At the DFT-PBEsol level, Ba1 O6 Pb1 Ti2 (P4/mmm) (remark: doubtful) shows an electron band mass of 0.61 m_0.
At the DFT-PBEsol level, layered perovskite Li2SrTa2O7 (I4/mmm) shows an electron band mass of 0.41 m_0.
According to DFT-PBE, Al2 In1 N3 (P-3m1) (under biaxial strain of -1% in the (0001) plane) has an electron band mass of 0.36 m_0.
At the DFT (LDA) level, ordered W0.75Mo0.25O3 (P4/mmm) (remark: doubtful: the gap is so narrow that the bands may be inverted) shows an electron band mass of 0.21 m_0.
According to r²SCAN+D3(BJ), Hf1 S4 Sn1 (P3m1) (shear strain of +1.5% between the [1-100] and [11-20] directions) (remark: doubtful) has an electron band mass of 0.56 m_0.
According to DFT-PBE, β-Si3N4 (P6_3/m) (under biaxial strain of +2% in the (10-10) plane) has an electron band mass of 0.49 m_0. In experiments on Si3N4 (amorphous), the electron mass is 0.5 m_e (film, approximate value).
At the DFT-r2SCAN level, ordered Hf0.5Zr0.25Ti0.25O2 (P-42m) (remark: doubtful) shows an electron band mass of 2.04 m_0.
According to rev-vdW-DF2, Pd3P2S8 (P-3m1) has an electron band mass of 1.00 m_0.